With HISS+SOC, we obtain for a neutral S-site vacancy (VS) (site 2 of 3) in HfSn₃S₇Se in R3m, rhombohedral (24 atoms/cell) a computed largest eigenvalue gap in the neighborhood of the Fermi level of 1.230 eV and a computed electronic gap between occupied and empty levels of 1.230 eV. With r²SCAN, we obtain for Br replacing S (BrS) (site 1 of 5) in 15R-ZnS in R3m, rhombohedral (1 in every 15 substituted) a computed largest eigenvalue gap in the neighborhood of the Fermi level of 2.481 eV and a computed electronic gap between occupied and empty levels of 0.000 eV. As measured, undoped ZnS (phase not stated) has a band gap of 3.54 eV (300 K, direct). Calculations on Sr₃WO₆ in P2₁/c, monoclinic with HSE yield a computed largest eigenvalue gap in the neighborhood of the Fermi level of 4.603 eV and a computed electronic gap between occupied and empty levels of 4.603 eV. With optB88-vdW, we obtain for B replacing C (BC) in calcite CaCO₃ (1 in every 8 substituted) a computed largest eigenvalue gap in the neighborhood of the Fermi level of 4.938 eV and a computed electronic gap between occupied and empty levels of 0.102 eV. With DD-r2SCANH, we obtain for P substituting for N (site 5 of 5) in Sc3In3Ga2N8 in C2/m (1 in 24) a computed largest eigenvalue gap in the neighborhood of the Fermi level of 1.809 eV and a computed electronic gap between occupied and empty levels of 1.809 eV. Calculations on Cd substituting for Ga (site 1 of 3) in InGa6Sb7 in P1 (1 in 12) with MGGAC yield a computed largest eigenvalue gap in the neighborhood of the Fermi level of 1.226 eV and a computed electronic gap between occupied and empty levels of 0.000 eV. Calculations on a neutral Se-on-Zn antisite (site 5 of 5) in MgZn5S4Se2 in Cm (24-atom cell) with HSE yield a computed largest eigenvalue gap in the neighborhood of the Fermi level of 1.355 eV and a computed electronic gap between occupied and empty levels of 1.355 eV. Calculations on a neutral Si-on-vanadium antisite defect (Si(V)) in MgVSiO₅ in Cc, monoclinic (32 atoms/cell) with HSE (remark: doubtful) yield a computed largest eigenvalue gap in the neighborhood of the Fermi level of 3.010 eV. Calculations on CrFCl₂ in Immm, orthorhombic with rVV10 yield a computed largest eigenvalue gap in the neighborhood of the Fermi level of 1.379 eV and a computed electronic gap between occupied and empty levels of 1.379 eV. Calculations on Cd replacing In (CdIn) (next to 1 As and 3 P) in In₂GaP₂As in Cm, monoclinic (1 in every 12 substituted) with HSE yield a computed largest eigenvalue gap in the neighborhood of the Fermi level of 1.090 eV and a computed electronic gap between occupied and empty levels of 0.000 eV. With HSE12s, we obtain for As replacing Se (AsSe) in SiSSe in Cmmm, orthorhombic (1 in every 16 substituted) (remark: doubtful) a computed largest eigenvalue gap in the neighborhood of the Fermi level of 1.839 eV. Calculations on Ni replacing In (NiIn) (site 1 of 3) in In₇Te₁₀ in R32, rhombohedral (1 in every 14 substituted) with HISS (remark: doubtful: the run may have ended in a false, metastable or unconverged electronic or spin state) yield a computed largest eigenvalue gap in the neighborhood of the Fermi level of 0.565 eV, a M_tot per cell of 3 Bohr magnetons and a maximum site-projected spin moment of 1.486 Bohr magnetons.